Calculated properties

r2SCAN run on Y7Ru2Te2 in Imm2 finished: total spin magnetic moment with spin-orbit coupling = 1.66 μB per formula unit
r2SCAN+rVV10 run on monoclinic Ba3Bi in P21/m, No. 11 finished: total spin magnetic moment with spin-orbit coupling = 0.88 μB per formula unit
r2SCAN run on orthorhombic Sc6Cu2Au in Immm, No. 71 finished: total spin magnetic moment with spin-orbit coupling = 0.55 μB per formula unit
r2SCAN+rVV10 run on monoclinic Cs8At3Cl4 in C2/m, No. 12 finished: total spin magnetic moment with spin-orbit coupling = 0.93 μB per formula unit
r2SCAN run on tetragonal Ca5Al2Bi in I4/mcm, No. 140 finished: total spin magnetic moment with spin-orbit coupling = 1.59 μB per formula unit
r2SCAN+rVV10 run on orthorhombic La3RhBi in Cmcm, No. 63 finished: total spin magnetic moment with spin-orbit coupling = 0.55 μB per formula unit
r2SCAN run on TaNiAl in Imma finished: total spin magnetic moment with spin-orbit coupling = 0.29 μB per formula unit
r2SCAN run on hexagonal Ti4AuInC2 in P-6m2, No. 187 finished: total spin magnetic moment with spin-orbit coupling = 0.39 μB per formula unit